## cyclo[CH2CHCHCHCHCH]* on Mo(111)
rev-vdW-DF2 results
remark: this method missed its lab check
formation energy (reference species: CH4(g), H2(g)): 4.45 eV

## interstitial O in amorphous InGaZnO4 of low density (5.53 g/cm³), at a site where it rests at charge 0 as a peroxide ion, with O bonded to Zn at 1.96 Å, In at 2.13 Å, and O bonded to In at 2.18 Å, In at 2.24 Å, In at 2.33 Å, Fermi level at the conduction band minimum, against ½O2
HSE06 results
remark: a learned potential made the glass; not checked against measurements, and a related check on crystals missed; one site in one model
formation energy at charge 0: 0.53 eV

## missing O atom near the interface of amorphous HfO2 with amorphous InGaZnO4, 5.2 Å deep in a-InGaZnO4 from interface 2, bonded to 1 Ga and 2 In, for EF at the valence band edge of a-InGaZnO4 and O2 molecules as the reservoir
r²SCAN results
remark: one site in one model; includes a wider rearrangement of the stack; not converged with the cell's size; not checked against measurements
formation energy of the defect with charge q = +1: 2.55 eV

## an O vacancy near the interface of HfO2/SiO2 on Si(001), 1.1 Å into the amorphous HfO2 from interface 2, the first interface of SiO2 with HfO2, at a site bonded to 3 Hf, Fermi level at the VBM of Si, against O2 molecules
HSE06 results
remark: one site in one model; not converged with the cell's size; a lower structure may be missing; not checked against measurements
formation energy of the defect with charge q = +2: 4.73 eV

## C2H5 adsorbed on Rh(111)
r2SCAN+rVV10//rev-vdW-DF2 results
remark: the same calculation in rev-vdW-DF2 missed its lab check; the slab's lower magnetic state isn't used
formation energy (reference species: CH4(g), H2(g)): 0.95 eV

## an interstitial O2 molecule in amorphous In-Ga-Zn oxide (In:Ga:Zn = 2:1:1), at a site beside a void where it rests at charge 0 as a triplet O2 molecule, with O bonded to no metal, and O bonded to Zn at 2.38 Å, In at 2.63 Å, Fermi level at the conduction band minimum, against O2 gas
r²SCAN results
remark: a learned potential made the glass; not checked against measurements, and a related check on crystals missed; without dispersion; one site in one model
formation energy at charge 0: 0.80 eV
formation energy at charge -1: 0.39 eV
formation energy at charge -2: -0.27 eV

## substitutional F on the O site in amorphous Ga-Zn-O (Ga:Zn = 1:5), O site, original bond lengths 1.82 Å (Ga) and 1.94, 2.07, 2.11 Å (Zn), Fermi energy at the CBM, relative to ½F2 and ½O2
HSE06 (relaxed in HSE06) results
remark: a learned potential made the glass; not checked against measurements; one site in one model
formation energy at charge +1: -0.55 eV

## H interstitial near the interface of SiO2 and Si0.75Ge0.25(001) strained to Si, 5.6 Å into the amorphous SiO2 from interface 1, bonded to 1 O at charge +1, bonded to 1 Si at charge -1, Fermi level at the VBM of Si0.75Ge0.25, against H2 molecules
r²SCAN results
remark: one site in one model; not checked against measurements
formation energy of the defect with charge q = +1: 1.43 eV
formation energy of the defect with charge q = 0: 2.38 eV

## interstitial O near the a-HfO2/a-In3GaZn2O8 interface, 0.4 Å into the amorphous In3GaZn2O8 from interface 1, bonded to 1 Hf + 1 O + 2 Zn at charge 0, bonded to 2 In + 2 Zn at charge -2, Fermi level at the VBM of amorphous In3GaZn2O8, against O2 molecules
HSE06 results
remark: one site in one model; not converged with the cell's size; not checked against measurements
formation energy of the defect with charge q = -1: 3.01 eV
formation energy of the defect with charge q = -2: 4.02 eV

## CH3CH2CH2C adsorbed on Si/Ti-terminated C54-TiSi2(131) (axes a < b < c)
RPBE//rev-vdW-DF2 results
remark: the same calculation in rev-vdW-DF2 missed its lab check
formation energy (reference species: CH4(g), H2(g)): 3.73 eV

## ring-C6 adsorbed on Ru(10-15), ring-C6: a ring of bare carbon atoms
r2SCAN+rVV10//rev-vdW-DF2 results
remark: the same calculation in rev-vdW-DF2 missed its lab check
formation energy (reference species: CH4(g), H2(g)): 10.29 eV

## molecule of O2 occupying an interstice in an amorphous oxide of In and Ga in the atomic ratio 1:5, at a site next to a void, relaxing in charge state 0 to triplet O2 with one O not bonded to any metal and the other bonded to Ga at 2.34 Å, Fermi level at the CBM, relative to O2 gas
DD-PBE0 results
remark: a learned potential made the glass; not checked against measurements, and a related check on crystals missed; without dispersion; one site in one model
formation energy at charge 0: 1.20 eV
formation energy at charge -1: -0.76 eV
formation energy at charge -2: -1.94 eV

## adsorbed CH2CHCH2 on CoSi(100) (mixed Co/Si termination, SiCl precoverage 8.5 nm⁻²), in-plane cell area 1.17 nm²
rev-vdW-DF2 results
remark: this method missed its lab check on clean surfaces; the program warned about an electronic state; an adsorbed state may be short-lived; the search may have missed a lower arrangement of the layer
formation energy (reference species: CH4(g), H2(g)): 4.09 eV

## substitutional N on the O site in amorphous In-Ga-O (In:Ga = 1:1), O site with d(O–Ga) = 1.83 Å and d(O–In) = 2.11, 2.16 Å in the defect-free cell, εF at CBM, μ = ½E(N2) and ½E(O2)
HSE06 results
remark: a learned potential made the glass; not checked against measurements, and a related check on crystals missed; one site in one model
formation energy at charge +1: 5.43 eV
formation energy at charge -1: 3.86 eV

## an O vacancy near the interface of amorphous HfO2 on amorphous InGaZn4O7, 0.2 Å into the amorphous HfO2 from interface 1, at a site bonded to 2 Hf + 1 Zn, Fermi level at the VBM of amorphous InGaZn4O7, against O2 molecules
HISS results
remark: one site in one model; includes a wider rearrangement of the stack; not converged with the cell's size; not checked against measurements
formation energy of the defect with charge q = +1: 1.81 eV

## adsorbed cyclic CCCHCHCH on the NiAl(110) surface exposing both Al and Ni
rev-vdW-DF2 results
remark: this method missed its lab check
formation energy (reference species: CH4(g), H2(g)): 6.45 eV

## substitutional F on the O site in amorphous In-Ga-O (In:Ga = 1:2), for EF at the conduction band minimum and ½F2 and ½O2 reservoirs, at the oxygen site formerly bound to gallium at 1.81 and 1.86 Å and indium at 2.06 Å
HSE06 results
remark: a learned potential made the glass; not checked against measurements; one site in one model
formation energy at charge +1: -0.18 eV

## SiH3 adsorbed on a NiSi(111) surface terminated by nickel and silicon and already carrying 1.3 cyclopentadienyl ligands per square nanometer, in-plane cell area 1.54 nm²
RPBE//rev-vdW-DF2 results
remark: the same calculation in rev-vdW-DF2 missed its lab check on clean surfaces
formation energy (reference species: SiH4(g), H2(g)): -0.56 eV

## interstitial O in amorphous In-Zn oxide (In:Zn = 1:1), at a site where it rests at charge 0 as a peroxide ion, with O bonded to Zn at 1.96 Å, In at 2.13 Å, and O bonded to Zn at 1.92 Å, In at 2.35 Å, Fermi level at the conduction band minimum, against ½O2
r²SCAN results
remark: a learned potential made the glass; not checked against measurements, and a related check on crystals missed; a single hole may be bound too weakly; one site in one model; a lower form of another sort isn't counted
formation energy at charge -1: 0.23 eV

## O interstitial near the o-HfO2(100)/a-SiO2 interface, 1.3 Å into the amorphous SiO2 from interface 1, bonded to 1 O + 1 Si at charge 0, bonded to 1 Hf + 1 Si at charge -2, Fermi level at the VBM of orthorhombic HfO2, against O2 molecules
r²SCAN results
remark: one site in one model; not checked against measurements
formation energy of the defect with charge q = 0: 0.87 eV
formation energy of the defect with charge q = -1: 2.59 eV
formation energy of the defect with charge q = -2: 3.40 eV

## substitutional F on the O site in amorphous Ga-Zn-O (Ga:Zn = 2:1), O site, pre-defect bonds to Ga of 1.89/1.93/1.96 Å, EF = EC, vs. ½F2 and ½O2
DD-PBE0 results
remark: a learned potential made the glass; not checked against measurements; one site in one model; includes a lasting rearrangement of the glass
formation energy at charge -1: -1.07 eV

## CH* on Si-terminated IrSi(011) (setting with b < a < c)
r2SCAN+rVV10//rev-vdW-DF2 results
remark: the same calculation in rev-vdW-DF2 missed its lab check
formation energy (reference species: CH4(g), H2(g)): 1.93 eV

## CHCHCCHCHC_ads on tungsten (110)
optB88-vdW//rev-vdW-DF2 results
remark: the same calculation in rev-vdW-DF2 missed its lab check
formation energy (reference species: CH4(g), H2(g)): 3.96 eV

## CH3CH adsorbed on Si-terminated ZrSi2(021) (axes c < a < b)
rev-vdW-DF2 results
remark: this method missed its lab check
formation energy (reference species: CH4(g), H2(g)): 1.18 eV